With PBEsol ΔSCF on r²SCAN+rVV10 geometries, we obtain for a C atom (in C8H20N2OTa; bonded to 2 H, N and C; C-N 1.47 Å, C-C 1.52 Å) of the adsorbed product of the step O-Ta(NtBu)(NEt2)2* + H2O → O-Ta(NtBu)(NEt2)(OH)* + HNEt2 (earlier: Ta(NtBu)(NEt2)3 binds at O-H and loses NEt2 as HNEt2) on amorphous Ta2O5 with 4.7 OH groups/nm² (adsorbate coverage of 0.79 per nm²) (remark: not checked against measurements; one small patch, and a learned potential made the glass; the surface is metastable, as it has a lower form; the product may have lower forms) a core-level C 1s binding-energy shift (relative to C bonded to 2 H, N and C in gaseous Ta(NtBu)(NEt2)3, a mean over 6 such atoms) of -0.09 eV.

Calculations on a Pt atom (bonded to 1 O at 2.00 Å and 9 Pt at 2.61 to 2.99 Å; bonded to the added O; 2.3 Å into the electrode from the electrode's outer plane) at interstitial O (2.9 Å into the electrode from the electrode's outer plane) in a stack of amorphous HfO2 between Pt(111) electrodes with r2SCAN (remark: one small model of the interface; the stack has a lower, rebuilt form; includes a wider rearrangement of the stack) yield a Bader atomic charge QB(Pt) in the electronic ground state of 0.26 e.

Calculations on a free-standing 1.21 nm thick (110) film of cubic elemental rhodium (Rh) (Fm-3m, #225) (9 atomic layers thick, top surface covered by an ordered hydrogen overlayer at 9.8 atoms nm⁻², T = 300 K, current ∥ [1-10], from atomic-sphere projections) with r2SCAN (remark: magnetic here, unlike the bulk, perhaps spuriously; functionals differ widely on its moments) yield a ballistic conductance fraction on the H adatoms of 0.2 %, a fraction of the ballistic conductance carried by layer 1 from the top of 13.5 %, a fraction of the ballistic conductance carried by layer 2 from the top of 12.4 %, a fraction of the ballistic conductance carried by layer 3 from the top of 10.7 %, a fraction of the ballistic conductance carried by layer 4 from the top of 10.1 % and a fraction of the ballistic conductance carried by layer 5 from the top of 10.5 %.

Calculations on the etch step *GaF + *NH + HF(g) + H2O(g) → *GaF-F + *NH-H + H2O(g) (HF splitting its H-F bond over GaF and NH, with H2O as the proton's relay) on GaN(10-10) with all outermost Ga and N atoms singly capped by F and H respectively (0.99 nm² supercell) with r²SCAN+rVV10 yield a ΔE_ZPE (coadsorption of both molecules, before reaction) of 0.18 eV and a ZPE correction to the reaction energy (separated reactants → separated products) of 0.12 eV.

With TASK on r²SCAN geometries, we obtain for Zn2SnO4 (P4122) with 6.25% of the Zn sites occupied by W (1.5×10²¹ cm⁻³) (neutral dopant in a periodic supercell, site coordinated by 6 O, undoped r2SCAN lattice parameters, site symmetry 2, without SOC) (remark: the same calculation in HSE06 missed its lab check) an EF relative to the VB edge of 4.171 eV, an absorption-edge blueshift of 1.267 eV, an electron optical effective mass of 0.500 mₑ and a bare plasma energy of 2.06 eV.

Calculations on the dissociation of adsorbed SiHCl3 into adsorbed SiHCl2 and Cl on Ni/Si-terminated NiSi(111) with 7.8 preadsorbed Ni atoms per nm² (1.16 nm² surface supercell) with optB88-vdW//rev-vdW-DF2 (remark: the same calculation in rev-vdW-DF2 missed its lab check on clean surfaces' barriers; only an estimate, as no saddle converged) yield an apparent activation barrier, referenced to the gas-phase reactant of -1.39 eV.

Calculations on the ligand transfer F* + B(CH3)3 → CH3* + BF(CH3)2, which hands CH3 to a top Hf atom (originally bonded to 6 F) on amorphous HfF4 (surface unit cell of 1.39 nm²) with transition-state theory on r²SCAN+rVV10 (remark: this method missed its lab check on barriers; a lower path may exist; one site of one small amorphous model; the products lie above the transition state) yield a log10(rate/s⁻¹) per free site, from the gas at 1 Torr and 150 °C of -3.2, a log10(rate/s⁻¹) per free site, from the gas at 1 Torr and 250 °C of -2.8, a log10(rate/s⁻¹) per free site, from the gas at 1 Torr and 350 °C of -2.4, a common logarithm of the elementary-step rate constant in s⁻¹ at 150 °C, referenced to the adsorbed state of 4.2, a common logarithm of the elementary-step rate constant in s⁻¹ at 250 °C, referenced to the adsorbed state of 5.5 and a common logarithm of the elementary-step rate constant in s⁻¹ at 350 °C, referenced to the adsorbed state of 6.3.

Calculations on the gold interstitial in orthorhombic strontium bismuth tantalum oxide (Cmc2_1, #36) with r²SCAN with HSE06 band edges (remark: a lower state may be missing; spin-orbit coupling matters here, and is left out; less sure for a partly filled d or f shell; an unsure finite-size correction; the host's gap is unsure) yield a (3+/5+) charge transition level above the VBM of 0.86 eV and a (3+/5+) charge transition level below the CBM of 2.91 eV.

Calculations on an O atom (bonded to 2 Ga and 1 Zn; 3.65 Å from the defect) at interstitial H (charge -1; as H on metal; nearest metals Zn at 1.6 Å, Zn at 1.8 Å, Ga at 2.8 Å, Zn at 2.9 Å and Zn at 2.9 Å) in amorphous Ga-Zn oxide (Ga:Zn = 1:1) with LAK on r²SCAN geometries (remark: such values missed their lab check; a learned potential made the glass; usually not the lowest form at this charge) yield a ¹⁷O quadrupolar coupling constant C_Q of 5.44 MHz.

With HSE06, we obtain for an Al vacancy near the interface of SiO2 on the polar faces of Al0.25Ga0.75N (Al0.25Ga0.75N side of interface 2, the N-face (000-1) of Al0.25Ga0.75N facing SiO2, 3.9 Å in, 4 N neighbours) (remark: one site in one model; the defect moves or rebonds away from this site; not converged with the cell's size; this method missed its lab check; includes rebonding) a mass-weighted displacement ΔQ between charge states +3 and 0 of 13.2 amu^½ Å.

Calculations on an ordered monolayer of the phosphonic acid C18H39O3P (R-PO(OH)2 → RPO3* + H2, R = octadecyl) on Ag(111) (clean surface) (Γ = 4.63 molecules nm⁻², 1/cell) with r²SCAN+rVV10 on rev-vdW-DF2 geometries (remark: not checked against measurements) yield a per-molecule reaction energy ΔEr (from the uncoated surface and gaseous reactant, ΔEr < 0 favorable) of -1.42 eV and a bare-substrate work function of 4.53 eV.

Calculations on Sb/Ni(100) (single adatom) with RPBE yield an adatom–surface-atom exchange energy of 0.952 eV.